RPBE//rev-vdW-DF2 predicts that the reaction Al(Me-amd)(C2H5)2* → Al(Me-amd)(C2H5)* + C2H5* on Al-terminated NiAl(100) (Me-amd: N,N'-dimethylacetamidinate) (remark: this method puts whole depositions too far uphill; a bond is so stretched that an adsorbate may be little more than its pieces) has a ΔE_rxn (species adsorbed separately) of -0.86 eV.
RPBE//rev-vdW-DF2 predicts that CH3CCH(a) → CH3CC(a) + H(a) on CoSi2(110)-Co/Si (remark: not checked against measurements) has a ΔE_rxn (species adsorbed separately) of 0.95 eV.
RPBE//r²SCAN+rVV10 gives the reaction Si3H8(g) → Si2H5* + SiH3* (dissociative adsorption; Si2H5 goes to the Ge atom and SiH3 to the Sn atom) at the two atoms of one dimer (bare Ge and bare Sn) on otherwise hydrogen-covered germanium (001)-(2×1) surface (2.56 nm² cell) (remark: not checked against measurements; one fragment hasn't reached its own site; other bonds change too) a ΔE_rxn from the separated reactants to the product of 0.83 eV.
RPBE//rev-vdW-DF2 predicts that RuO4(a) → RuO3(a) + O(a) on RuAl(110)-Al/Ru (remark: this method puts whole depositions too far uphill) has a ΔE_rxn (species adsorbed separately) of -0.53 eV.
rev-vdW-DF2//r²SCAN+rVV10 gives the reaction WF6 → WF5* + F* (dissociative adsorption) on bare Cu2O(111) (1.24 nm² cell) (remark: not checked against measurements; this state isn't the lowest in HSE06) a ΔE_rxn relative to the separated reactants, best site found of -1.40 eV.
RPBE//r²SCAN+rVV10 gives the etch step (*Ge)2(*GeF)GeF + F(g) → (*Ge)(*GeF)GeF2 + *Ge• (F• breaking the Ge-Ge back bond) on Ge(100)-(2×1):F with one F on each dimer atom (1.28 nm² cell) (remark: not checked against measurements; a structure isn't fully relaxed; its electronic state is in doubt) a ΔE from the separated reactants to the product of -2.93 eV.
RPBE//rev-vdW-DF2 gives CH2OH* → CHOH* + H* on Si-terminated HfSi(210) (b < c < a) (remark: not checked against measurements) a ΔE_rxn (species adsorbed separately) of 0.21 eV.
RPBE//rev-vdW-DF2 predicts that the reaction AlH(iPr-amd)* → Al(iPr-amd)* + H* on Al/Cu-terminated η2-CuAl(001) (axes b < c < a) (iPr-amd: N,N'-diisopropylacetamidinate) (remark: this method puts whole depositions too far uphill) has a ΔE_rxn (species adsorbed separately) of 0.20 eV.
r²SCAN+rVV10 gives the etch step (*N)2(*NH)SiF + CHF3(g) → (*N)2SiF2 + *NH(CHF2) (CHF3 breaking the Si-N back bond (to *NH)) on amorphous Si3N4 surface with 4.3 F/nm² and 4.3 NH/nm² (at the Si that starts bonded to F at 1.59, N at 1.69, N at 1.80 and N at 1.84 Å, whose 1.69 Å bond breaks, 1.16 nm² cell) (remark: not checked against measurements; its edge-sharing tetrahedra may be unusually reactive; one patch of a glass that a learned potential made; one site of one small amorphous model; other bonds change too; the surface is metastable, as it has a lower form) a reaction energy ΔEr (product relative to isolated reactants) of -2.84 eV.
RPBE//r²SCAN+rVV10 gives the reaction In(CH3)3(g) → In(CH3)2* + CH3* (dissociative adsorption; In(CH3)2 goes to the P atom and CH3 to the Ga atom) at two bonded surface atoms (bare Ga and bare P) on GaP(110) (clean surface) (1.25 nm² cell) (remark: not checked against measurements) a ΔE_rxn (separated reactants → product) of -0.59 eV.
r²SCAN+rVV10//rev-vdW-DF2 predicts that the reaction Al(acac)I* → Al(acac)* + I* on Al/Cu-terminated θ-CuAl2(101) (acac: acetylacetonate) (remark: this method puts whole depositions too far uphill) has a ΔE_rxn (species adsorbed separately) of 0.25 eV.
RPBE//r²SCAN+rVV10 predicts that the etch step (*Ge)(*Si)Si(OH)2 + H2O(g) + H2O(g) → (*Ge)Si(OH)3 + *SiH + H2O(g) (H2O breaking the Si-Si back bond, with a second H2O as the proton's relay; once the site has reacted with 1 H2O) on Si0.5Ge0.5(100)-(2×1), with one H on each dimer atom (at the Si that starts bonded to O at 1.64, O at 1.65, Si at 2.36 and Ge at 2.41 Å, whose 2.36 Å bond breaks, 1.22 nm² cell) (remark: not checked against measurements; one random arrangement of the alloy; other bonds change too) has a ΔE (separated reactants → separated products) of -0.33 eV, an energy of the adsorbed products relative to the separated reactants of -1.49 eV and a desorption energy E_des of the volatile product of 1.16 eV.